- Cd5SSe4 (No. 160): LAK (remark: doubtful: it includes the strain energy of another functional's geometry) enthalpy of formation -0.84 eV per atom
- SrS4 (No. 15): PBEsol enthalpy of formation -0.71 eV per atom
- Y2CoPdC (P4/mmm): r²SCAN enthalpy of formation -0.60 eV per atom
- Mg4ZnAl (No. 97): r²SCAN enthalpy of formation -0.02 eV per atom
- Ti6Si2C (No. 189): r2SCAN+SOC enthalpy of formation -0.72 eV per atom
- NaYSSe (No. 160): PET-OMat-S (machine-learned potential) enthalpy of formation -1.79 eV per atom
- MgZnGeSe2S2 (No. 5): PBEsol enthalpy of formation -0.70 eV per atom
- Cd2Hg2Zn3Te7 (No. 160): LDA (remark: doubtful: it includes the strain energy of another functional's geometry) enthalpy of formation -0.15 eV per atom
- Hg6SeTe5 (No. 115): PBEsol enthalpy of formation -0.15 eV per atom
- HfNbSi4C6 (Cm): r²SCAN enthalpy of formation -0.09 eV per atom
- Bi2S2Se (No. 166): rVV10 enthalpy of formation -0.43 eV per atom
- NbCu2 (No. 139): r2SCAN+SOC enthalpy of formation 0.07 eV per atom
- CsNaLi2Se2 (No. 99): PET-MAD-S 1.6 (machine-learned potential) enthalpy of formation -1.34 eV per atom
- GaBiTe2 (No. 166): WC enthalpy of formation -0.22 eV per atom
- Zn3Zr2TiN6 (No. 12): r2SCAN+SOC enthalpy of formation -0.99 eV per atom
- ScLiS2 (No. 166): PET-OMAD-S (machine-learned potential) enthalpy of formation -1.63 eV per atom